h-BN (space group P63/mmc), As on N's site | r2SCAN+rVV10 with HSE06 band edges | unpaired electrons (charge +1): 1 | unpaired electrons (charge 0): 0.00 | unpaired electrons (charge -1): 1
TiAs₂O₇ (space group C2/c, No. 15) | r2SCAN | energy of formation: -1.89 eV per atom
SnTlPS₄ (space group Pna2₁, No. 33), (100) facet, top layer 2 S, then P | r2SCAN+rVV10 | surface energy: 0.31 J/m²
SiC (space group P3m1, No. 156), (11-20) facet, top layer SiC, then SiC | r2SCAN | surface energy: 3.06 J/m² [measured: SiC (phase not stated): mean surface energy 2.8 J/m² (ceramic)]
Fe₃Co intermetallic (space group Immm, No. 71), (001) facet, top layer 2 Fe, then FeCo | r2SCAN | work function: 4.92 eV
Al₂Si₂O₇ (space group C2/c, No. 15), (110) facet, top layer O (out of SiO), then Si (out of SiO) and O | r2SCAN | filled surface states above valence top: 1.14 eV | empty surface states below conduction bottom: 0.44 eV | tensile surface stress averaged over directions: 0.8 N/m
MgHg₂Se₃ (magnesium mercury selenide) (space group Imm2, No. 44), Hg-site Li (LiHg), in the growth that favours it most | r2SCAN+rVV10 with HSE06 band edges | formation energy with Fermi level at valence band top (charge +1): 1.15 eV | formation energy with Fermi level at valence band top (charge 0): 0.86 eV | formation energy with Fermi level at valence band top (charge -1): 0.89 eV
Ti₂InN₀.₂₅C₀.₇₅ (space group P6₃/mmc, No. 194), configurationally random alloy | r2SCAN | energy of formation: -0.91 eV per atom
huntite-type YGa3(BO3)4 (space group R32), (11-23) surface, ending in half a plane of O over half a plane of Ga, B, 2 O, half a plane of O, O, half a plane of B, Ga, 2 O, 2 O, B (out of BO) and 2 Ga, from the bulk band edges | HSE06 | electron affinity: 1.83 eV
U₄Tc₇Ge₆ (uranium technetium germanide) (space group Im-3m, No. 229), (100) facet, top layer a half layer of U₄Tc₂, then Ge | r2SCAN | surface energy: 2.28 J/m²
Li₂C₆H₄O₈S₂·2H₂O (space group P-1, No. 2), O-site Cl (ClO), site 2i at 0.11 0.86 0.65 | r2SCAN+rVV10 with HSE06 band edges | unpaired electrons (charge +1): 0.00 | unpaired electrons (charge 0): 1 | unpaired electrons (charge -1): 0.00
ZB GaAs, Ga-on-As antisite neighboring As-site N (GaAs–NAs) | r2SCAN | binding energy (positive if they attract) (Ga_As(+1) + N_As(0) → Ga_As–N_As(+1)): 0.24 eV | binding energy (positive if they attract) (Ga_As(0) + N_As(0) → Ga_As–N_As(0)): 0.25 eV | binding energy (positive if they attract) (Ga_As(-1) + N_As(0) → Ga_As–N_As(-1)): 0.22 eV | binding energy (positive if they attract) (Ga_As(-2) + N_As(0) → Ga_As–N_As(-2)): 0.14 eV
SnBa₂Te₂S₂ (space group P2₁/m, No. 11), (100) facet, top layer Te, then Te and Sn | r2SCAN+rVV10 | tensile surface stress averaged over directions: 0.0 N/m
CaSrSeS (space group R3m, No. 160), (21-34) facet, top layer CaSrSeS, then CaSrSeS | r2SCAN+rVV10 | mean surface energy: 0.82 J/m² | mean tensile surface stress averaged over directions: 0.5 N/m
bixbyite In₂O₃, migration of the Ca_In–v_In pair, 4- charge state | HSE06 (remark: The guest and the vacancy have formal charges of one sign, so they may repel, and be kept together only by the definition; this method missed its lab check) | migration barrier (in all three dimensions): 2.17 eV
Y5ScN6 (space group C2/m), S on N's site, site 8j at 0.24 0.34 0.75 | HSE06 | transition level above valence band (+1/0): 1.07 eV | transition level below conduction band (+1/0): 0.00 eV
Y2TeSe2 (space group Immm), Dy on Y's site | r2SCAN+rVV10 with HSE06 band edges | unpaired electrons outside 4f shells (charge +1): 1 | unpaired electrons outside 4f shells (charge 0): 0.00
Ca₄FeN₄ (calcium iron nitride) (space group Ibca, No. 73), (011) facet, top layer N, then a half layer of N, Ca, Fe, Ca, Ca, 2 N, 2 Ca and N | r2SCAN | outer atoms move out from slab middle (N): -0.38 Å
GeS₂O₆ (space group P2₁/c, No. 14), Ge interstitial (Geᵢ) | r2SCAN with HSE06 band edges (remark: further charges may be stable) | unpaired electrons (charge +3): 1 | unpaired electrons (charge +2): 0.00 | unpaired electrons (charge 0): 0.00
HgCu₂SiTeS₃ (space group Cm, No. 8), (11-1) facet, top layer a half layer of Hg, then S, from the bulk band edges | r2SCAN | electron affinity: 4.30 eV
BiGaTe (space group Cm), interstitial H | DD-RSH-CAM | transition level above valence band (+1/-1): 0.94 eV | transition level below conduction band (+1/-1): 0.66 eV
SrCoF₅ (strontium cobalt fluoride) (space group C2/c, No. 15), (110) facet, top layer F, then F and F, from the bulk band edges | HSE06 | ionization potential: 11.63 eV
C₁₆H₁₂MnN₂O₄ (space group P-1, No. 2), (010) facet, top layer a half layer of H, then a half layer of H and C | r2SCAN+rVV10 | outer atoms move out from slab middle (H): 0.02 Å
MoSeS (space group P-6m2), N on S's site, in the growth that favours it most | r2SCAN+rVV10 with HSE06 band edges (remark: further charges may be stable) | formation energy with Fermi level at valence band top (charge -1): 1.89 eV